DFT results

Crystal  Symmetry  Case  Functional  Shear force per unit deformed area at 1.4% shear strain [GPa]  Shear force per unit deformed area at 3.5% shear strain [GPa]  Shear force per unit deformed area at 7% shear strain [GPa]  Shear force per unit deformed area at 10.5% shear strain [GPa]  Shear force per unit deformed area at 14% shear strain [GPa]  Shear force per unit deformed area at 17.5% shear strain [GPa]
silicon (Si)  Fd-3m, No. 227  fully relaxed (001)[100] shear deformation  RPBE  1.04  2.60  5.17  7.51  9.41  11.1